DFT results

crystal & system & theory & remark & log10 of the reaction probability per collision from the gas (300 °C, if the layer doesn't block it) \\
\hline
N$_{2}$H$_{4}$* → NH$_{2}$NH* + H* on Rh(111) precovered with 3.0 PF$_{3}$/nm² & A = 1.01 nm² & harmonic transition-state theory on RPBE//rev-vdW-DF2 & any barrier to entering the layer is left out & -5.7 \\